compound; space group; functional; calculated energy gap [eV]
WAlS₄; C2/m; optB88-vdW; 0.00